| Compound | Space group | System | Theory | Result |
|---|---|---|---|---|
| LaAu10Ag2 | P-1 | - | SOGGA | density of states within about 0.4 eV of the Fermi energy 0.305 states/eV per atom |
| Zr₃AlC₂ MAX phase | - | - | HSE06 hybrid DFT | density of states within about 0.4 eV of the Fermi energy 0.221 states/eV per atom |
| Ta2Pt3S2Se8 | P-1 | - | optB88-vdW | density of states within about 0.4 eV of the Fermi energy 0.312 states/eV per atom |
| Ti₃Al₂ | R3̄m | Ta dopant on a Ti site (TaTi) (next to 6 Al and 8 Ti), 1 in 21 | MVS | density of states within about 0.4 eV of the Fermi energy 0.584 states/eV per atom; spin polarisation near the Fermi level -9.83 %; net spin magnetic moment per cell 9.518 μ_B; largest single-site spin moment (m_max) 0.726 μ_B |
| NbMoS3Se | P1 | I substituting for Se, 1 in 6 | rVV10 | density of states within about 0.4 eV of the Fermi energy 0.526 states/eV per atom |
| Sc6O5 | C2/m | - | HSE06 hybrid DFT | density of states within about 0.4 eV of the Fermi energy 0.380 states/eV per atom |
| YAg₂Si₂ | I4/mmm | neutral Si on the Ag site (SiAg), 25-atom cell | HSE06 hybrid DFT | density of states within about 0.4 eV of the Fermi energy 0.243 states/eV per atom |
| Mg4SnSb | P4/mmm | neutral C interstitial, 48-atom cell | r2SCAN meta-GGA | density of states within about 0.4 eV of the Fermi energy 0.332 states/eV per atom |
| CrFe₂Ni₅ | I4/mmm | - | TM | density of states within about 0.4 eV of the Fermi energy 1.111 states/eV per atom; spin polarisation near the Fermi level -9.45 %; largest single-site spin moment (m_max) 2.478 μ_B |
| Ti₃VWC₅ | R3m | neutral missing C atom (Va_C) (site 1 of 5), 40-atom cell | r2SCAN meta-GGA | density of states within about 0.4 eV of the Fermi energy 0.334 states/eV per atom |
| ZrTi₄N₂ | R3̄m | W dopant on a Ti site (WTi) (site 2 of 2), 1 in 16 | DFT-LDA | density of states within about 0.4 eV of the Fermi energy 0.899 states/eV per atom |
| ZrPt₂S₂Se₄ | P3m1 | - | r²SCAN+D3(BJ) | density of states within about 0.4 eV of the Fermi energy 0.129 states/eV per atom |